BaAg4Sb2 in P42/mnm, (100) slab, 12.7 Å film; PET-OMAD-S (machine-learned potential); surface formation energy: 0.53 J/m^2
FeCo2Ni2 in R-3m, (0001) surface, 10.1 Å film; GGA-PBEsol; surface formation energy: 2.78 J/m^2
HfTi6Sn4 in R-3m, (10-11) slab, 9.5 Å film; r²SCAN; surface formation energy: 1.69 J/m^2
CuNiSbS3 in P212121, (010) slab, 7.4 Å film; GGA-PBEsol; surface formation energy: 0.66 J/m^2
MnFe2Ga in Immm, (010) surface, 4.0 Å film; DFT-LDA (remark: doubtful: it includes the strain energy of another functional's geometry); surface formation energy: 2.60 J/m^2
yttrium hypocarbide (Y2C) in Fd-3m, (001) slab, 7.7 Å film; DFT-LDA (remark: doubtful: it includes the strain energy of another functional's geometry); surface formation energy: 1.15 J/m^2
Zr3O2 in R-3c, (10-11) slab, 9.2 Å film; SevenNet-l3i5 (machine-learned potential); surface formation energy: 0.67 J/m^2
MnIr4 in I4/m, (110) slab, 12.7 Å film; GGA-PBEsol (remark: not the ground state); surface formation energy: 3.53 J/m^2
Ti5WCo4 in P4/mmm, (101) slab, 11.8 Å film; vdW-DF (remark: doubtful: it includes the strain energy of another functional's geometry); surface formation energy: 2.65 J/m^2
Sc2Cu2In in P4/mbm, (101) slab, 12.3 Å film; r²SCAN (remark: doubtful: the cells may differ in a second way, such as a distortion that only some of them made, so their differences needn't come from the stated change); surface formation energy: 1.51 J/m^2
TiV2Si6 in C222, (001) surface, 19.1 Å film; GGA-PBEsol; surface formation energy: 2.47 J/m^2
V7Rh in I4/mmm, (100) slab, 10.4 Å film; r²SCAN; surface formation energy: 2.81 J/m^2
CdSn4Se5 in I4/m, (110) slab, 13.2 Å film; PET-MAD-S 1.6 (machine-learned potential); surface formation energy: 0.20 J/m^2
TiPt in Pnma, (001) slab, 5.4 Å film; EAM (force field); surface formation energy: 1.91 J/m^2
scandium sesquitelluride (Sc2Te3) in R-3c, (0001) slab, 13.2 Å film; PET-OMat-S+D3(BJ) (machine-learned potential); surface formation energy: 0.15 J/m^2
Pt7Ag4 in C2/m, (001) slab, 20.1 Å film; PET-OMAD-S (machine-learned potential); surface formation energy: 1.67 J/m^2